1. aqueous reaction CH3C(O)OOH + H12OSi6 (SMILES O[SiH]1[SiH2][SiH2][SiH2][SiH2][SiH2]1) → CH3COOH + H12O2Si6 (SMILES O[SiH]1O[SiH2][SiH2][SiH2][SiH2][SiH2]1), 1 M undissociated species in pure water, implicit solvent only: ωB97M-V/SMD//B3LYP-D4 (remark: checked against only a few measurements) G(products) − G(reactants) at 25 °C -517.4 kJ/mol, reaction electronic energy -526.4 kJ/mol
2. hydroxylated α-Al2O3 (0001) facet with bridge-bonded OH at a surface concentration of 15.3/nm², Ru atom (in a molecule with no bond to the surface; bonded to 10 C) of intact adsorbed RuCp2, adsorbed at an areal density of 0.73/nm²: r²SCAN on r²SCAN+rVV10 geometries Bader charge on Ru in the ground state 0.56 e, Bader charge on core-ionised Ru, counting the hole's positive charge 0.36 e, adsorbate's uptake of Bader electrons in response to core ionisation (overstates the charge transfer) 0.06
3. IrH(CO)4(ads) → Ir(CO)4(ads) + H(ads) on Ir(111) at an O precoverage of 7.8 nm⁻², cell cross-section 1.03 nm^2: harmonic transition-state theory on optB88-vdW//rev-vdW-DF2 (remark: the same calculation in rev-vdW-DF2 missed its lab check on clean surfaces' barriers; the layer rearranges into a higher form than its reference, and a lower one may exist; an adsorbed state may be short-lived; may be too fast, as any rise to the separated fragments isn't counted) log10(kf/s⁻¹) at 200 °C 12.6, log10(kf/s⁻¹) at 300 °C 12.6, log10(kf/s⁻¹) at 400 °C 12.6
4. wurtzite GaN, silver-on-gallium substitution (Ag_{Ga}), charge -1, spin 1/2, about C3v symmetry, nucleus: Ag with 4 N at 2.14 to 2.20 Å, part of the defect, 2.14 Å from the atom with the most spin: r²SCAN on HSE06 geometries Voronoi atomic spin population ρ 0.302 electrons
5. rhombohedral Bi2Se3 in R-3m, sodium interstitial (Na_{i}): HSE06 + a hydrogenic model with r²SCAN's band mass (remark: a lower state may be missing; spin-orbit coupling matters here, and is left out; this method missed its lab check) (0/+) thermodynamic transition level above the valence band edge 0.84 eV, (0/+) thermodynamic transition level below the conduction band edge 0.00 eV
6. tetrakis(dimethylamino)tin on bare copper (100), molecular adsorption, coverage 0.99 nm⁻²: r²SCAN+rVV10 (remark: partly dissociated, with a bond stretched by over 18%; at best metastable, as a reacted form is lower in r2SCAN+rVV10) shortest bond from adsorbate Sn to surface Cu 2.65 Å, shortest bond from adsorbate N to surface Cu 1.99 Å, largest change in tin-nitrogen bond length on adsorption 0.477 Å, largest change in carbon-nitrogen bond length on adsorption 0.015 Å, largest change in carbon-hydrogen bond length on adsorption 0.014 Å
7. subsurface interstitial N under the Si-terminated TaSi2(10-12) surface, the most weakly bound atom of an adsorbed layer of 9.8 N atoms/nm² (10 per cell), with the others left on the surface, most stable site up to 2.15 Å deep: r²SCAN+rVV10 on rescaled rev-vdW-DF2 geometries (remark: the same calculation in rev-vdW-DF2 missed its lab check on pure metals; the layer reconstructs the surface, and other reconstructions may be lower; metastable, as a structure with a displaced host atom lies lower) energy relative to the N adatom -0.02 eV
8. amorphous In-Ga-Zn oxide (In:Ga:Zn = 2:1:3), O atom (bonded to 3 In and 1 Ga at 1.91 to 2.34 Å), defect-free, quenched sample 7: r²SCAN (remark: such values missed their lab check; a learned potential made the glass) C_Q (e²qQ/h) of ¹⁷O 1.79 MHz, EFG asymmetry parameter η 0.70
9. a-Ga-Zn-O (cation ratio Ga:Zn = 2:1), O atom (bonded to 2 Ga and 1 Zn; 2.53 Å from the defect) at an O vacancy (charge +2; the missing O was bonded to 3 Ga; nearest metals Ga at 2.7 Å, Ga at 2.7 Å, Ga at 3.3 Å, Zn at 3.3 Å and Ga at 3.3 Å): LAK on r²SCAN geometries (remark: such values missed their lab check; a learned potential made the glass) C_Q (e²qQ/h) of ¹⁷O 3.67 MHz
10. a-Ga-Zn-O (cation ratio Ga:Zn = 1:1), Zn atom (bonded to 4 O; 3.24 Å from the defect) at an O vacancy with one H 3.9 Å away (charge -1; as H on metal; the missing O was bonded to 3 Ga; the metals nearest to the vacant site are Ga at 1.3 Å, Ga at 1.5 Å, Zn at 1.8 Å, Zn at 3.2 Å and Zn at 3.3 Å): LAK on r²SCAN geometries (remark: such values missed their lab check; a learned potential made the glass; metals trap two of the electrons) C_Q(⁶⁷Zn) 24.1 MHz
11. a-In-Zn-O (cation ratio In:Zn = 1:5), O atom (bonded to 4 Zn; 2.89 Å from the defect) at an O vacancy (charge 0; the missing O was bonded to 4 Zn; nearest metals Zn at 1.6 Å, Zn at 1.7 Å, Zn at 1.8 Å, Zn at 2.0 Å and Zn at 3.4 Å): HSE06 on r²SCAN geometries (remark: such values missed their lab check; a learned potential made the glass) C_Q (e²qQ/h) of ¹⁷O 2.10 MHz
12. gas-phase oxidative-addition pathway from IrCl3 + SiH2Cl2 to Ir(SiH2Cl)Cl4: ωB97X-D3(BJ) entropy of activation at 298 K and 1 bar relative to the separated reactants on the triplet path -179.8 J/(mol K), ΔZPVE from separated reactants to the transition state on the triplet PES 3.1 kJ/mol
13. bilayer of α-In2Se3-type Al2Te3 (fourfold side down) in AbBcA BcCaB stacking, stacking sequence read from the bottom up, capital letters denote anions: LDA (remark: not checked against measurements; rough, as the gap is nearly or fully closed) d_int (distance between the layers' facing atomic planes) 3.259 Å, potential step (top vacuum minus bottom vacuum) -2077.4 mV, interlayer shear mode frequency in the rigid-layer approximation 13.9 cm-1, rigid-layer breathing mode frequency 21.5 cm-1
14. gas-phase addition of HI to CrO2Cl2 to form CrO(OH)Cl2I: PW6B95-D3(BJ)//ωB97X-D3(BJ) (remark: not checked against measurements; hybrids probably favor this open-shell state too much) ΔH_rxn at 298 K -52.4 kJ/mol
15. InGaZnO4 in P2/m, Sn on In's site next to a vacancy of Zn, with its cations ordered, on the In site with 6 O neighbours at a mean 2.19 Å, net spin 1 μB at charge 0 and 0 μB at charge -1: HISS (remark: one charge is never the lowest (negative U); such values missed their lab check) vertical emission energy for radiative electron capture at charge state 0 1.00 eV, optical ionization energy (vertical) for electron detrapping from charge -1 4.00 eV, vertical photoionisation energy for hole release from charge state 0 3.04 eV
16. Ru(0001), with a full layer of H in fcc hollows, intact adsorbed CH3, coverage 0.99 per nm²: r²SCAN on r²SCAN+rVV10 geometries (remark: at best metastable, as a reacted form is lower) work function (WF) of the surface with the adsorbed species 4.88 eV
17. 1L WSe2 covered by amorphous HfO2, O atom (bonded to 1 H at 0.96 Å and 2 Hf at 2.13 to 2.14 Å; 3.3 Å from the defect's centre; 1.5 Å into the amorphous HfO2 from the interface) at interstitial H (charge +1; 1.7 Å into the amorphous HfO2 from the interface) in a stack: HSE06 on HSE06+D3(BJ) geometries (remark: one small model of the interface; includes a wider rearrangement of the stack) IAO-derived net atomic charge q(O) in the ground state -0.76 e
18. 4H-SiC in P63mc, boron–scandium defect pair (B_{Si}–Sc_{Si}), lowest-energy configuration for each charge state: HSE06 (remark: the pair may not be bound; not checked against measurements) relaxation volume of the defect with charge -2, electron chemical potential at the VBM 3.7 Å^3, defect relaxation volume in charge state -2 at EF = E_CBM 3.0 Å^3, linear strain dependence of the formation energy under in-plane biaxial tension on (001), defect charge -2, Fermi level pinned at the valence band edge -103 meV/%, rate of change of the formation energy with uniaxial-stress tensile strain along [100], q = -2, Fermi energy at the valence band edge, lowest value over orientations -46 meV/%, max. dE_f/dε over orientations (uniaxial stress ∥ [100], tensile ε > 0, q = -2, EF = E_VBM) -31 meV/%
19. rutile TiO2, tungsten-on-titanium substitution (W_{Ti}), total spin moment of 1 μB in the +1 charge state and 2 μB in the 0 charge state: HISS (remark: depends on the cell's size; this method missed its lab check) (0/+) thermodynamic transition level above the valence band edge 3.38 eV, (0/+) thermodynamic transition level below the conduction band edge 0.78 eV
20. alpha-quartz SiO2, gallium–magnesium defect pair (Ga_{Si}–Mg_{Si}), lowest-energy configuration for each charge state: DD-r²SCAN (remark: the pair may not be bound; not checked against measurements) relaxation volume of the defect with charge -2, electron chemical potential at the VBM 24.4 Å^3, defect relaxation volume in charge state -2 at EF = E_CBM -16.9 Å^3
21. C2H4 adsorbed on Al-terminated NiAl(100): detailed balance with unit sticking on r²SCAN+rVV10//rev-vdW-DF2 (remark: the same calculation in rev-vdW-DF2 missed its lab check on binding energies) common logarithm of the desorption rate coefficient k_des in s⁻¹ at 200 °C -3.6, common logarithm of the desorption rate coefficient k_des in s⁻¹ at 300 °C -0.2, common logarithm of the desorption rate coefficient k_des in s⁻¹ at 400 °C 2.2
22. zinc-blende GaAs in F-43m, gallium–vacancy defect pair (Ga_{As}–V_{As}), q = -1: r²SCAN Bader effective charge of an individual As atom at a distance of 3.5 Å from the defect center -0.65 e, Bader effective charge of an individual Ga atom at a distance of 3.8 Å from the defect center 0.41 e, Bader effective charge of an individual Ga atom at a distance of 4.1 Å from the defect center 0.45 e, Bader effective charge of an individual As atom at a distance of 4.4 Å from the defect center -0.67 e, Bader effective charge of an individual As atom at a distance of 4.5 Å from the defect center -0.67 e, Bader effective charge of an individual As atom at a distance of 5.1 Å from the defect center -0.64 e
23. TiSi2 in Cmcm, beryllium-on-titanium substitution (Be_{Ti}), chemical potentials bounded by the elemental phases or spontaneous vacancy formation, competing compounds not considered: optB86b-vdW on r²SCAN geometries (remark: not checked against measurements) solution energy of Be under Ti-rich conditions, relative to bulk Be 3.75 eV, solution energy of Be under Si-rich conditions, relative to bulk Be 2.05 eV
24. an extra Hf atom in amorphous W2C, relaxed from the largest voids, mean over sites: RPBE on r²SCAN geometries (remark: the same calculation in r2SCAN missed its lab check; a learned potential made the glass; an estimate, as the glass settled further at some sites; the glass settled further at some sites; other atoms move most in some hops; single hops understate the barrier to diffusion) saddle-point solution energy of the lowest-barrier hop vs. bulk Hf 3.31 eV
25. hydroxylated (-111) surface of monoclinic HfO2 with 2.3 terminal OH/nm² and 2.3 bridging OH/nm², band of the bend of OH bonded to Hf (one mode per cell) at the reacting site before the step O-H* + O-MoO2Cl* → (O)2MoO2* + HCl (earlier: MoO2Cl2 binds at O-H and loses Cl as HCl), supercell cross-section 1.3 nm²: rev-vdW-DF2 (remark: not checked against measurements; other bonds also changed, which the equation doesn't show) IR band intensity per simulation cell (electric field along the surface normal) 16 km/mol
26. a-In-Zn-O (cation ratio In:Zn = 1:2), O atom (bonded to 2 In and 2 Zn; 3.41 Å from the defect) at an O vacancy with one H 2.4 Å away (charge -1; as H on metal; the missing O was bonded to 2 In and 2 Zn; the metals nearest to the vacant site are In at 1.8 Å, Zn at 2.2 Å, In at 2.4 Å, Zn at 2.4 Å and Zn at 3.5 Å): r²SCAN (remark: such values missed their lab check; a learned potential made the glass; it may ionize in a larger cell; metals trap two of the electrons, and in HSE06 such forms are almost never as stable as charge +1) C_Q (e²qQ/h) of ¹⁷O 2.37 MHz, EFG asymmetry parameter η 0.86
27. unsupported (101) thin film of I41/amd anatase TiO2 with a thickness of 6 metal-atom layers, 2×1 cell with bare faces: 1 La substituted for Ti, 1 H_i, 39 Å² cell, dopants in the central layers: r²SCAN on r²SCAN+rVV10 geometries (remark: not checked against measurements) solution energy (taking up hexagonal La2O3 and H2O and giving off rutile TiO2) 1.380 eV per La, doping-induced change in vacuum-level offset (absolute value) 0.12 eV
28. Ruddlesden-Popper Sr4Ti3O10 with 2 Ti replaced by Zr per 2 formula units, lowest-energy configuration found, zero stress, SG P21/c, ideal RP axes a ≤ b, single-domain, 0 K, strain held fixed: PBEsol (remark: the same calculation in r2SCAN+rVV10 missed its lab check; the Ruddlesden-Popper cell can't hold tilts that may lower it; seems to include a switch that may be irreversible) dielectric constant along b between fields of ±1 MV/cm 167, P_ind along b at 1 MV/cm 14.73 μC cm⁻², ESD at 1 MV/cm along b 6.51 J/cm³
29. model 2 of the SiO2/Si(001) interface, Si dangling bond (backed by three Si, a centre of the Pb family) with added F near the interface, 1.3 angstroms inside the silicon from interface 2: HSE06 (remark: one site in one model; shallow levels aren't counted; a lower structure may be missing) q for all EF within the Si band gap 0.00 e
30. thermal ALD of Rh on Rh(211) from [RhCl(PF3)2]2, then N2H4, doses: 10 Pa for 2 s then 100 Pa for 10 s, with 5 s purges: a mean-field microkinetic model on r²SCAN+rVV10//rev-vdW-DF2 (worse than guessing on published processes) (remark: this model missed its lab check; every site acts as a step edge in the model; the slab's lower magnetic state isn't used) ALD window upper limit (scan range 50–400 °C) 250 °C
31. m-phase HfO2 (P21/c) containing calcium at 6.25% and tantalum at 12.5% of all cations, stress-free, Hf26Ta4Ca2O64 SQS supercell, one configuration: r²SCAN (remark: not checked against measurements) average high-frequency dielectric constant ε∞ 4.61
32. NiSi in Pnma, randomly distributed substitutional S on Si sites, 12% of Si sites, equivalent to 6.2 per 100 total lattice sites: LDA on PBEsol geometries DOS at EF 0.36 states/(eV atom)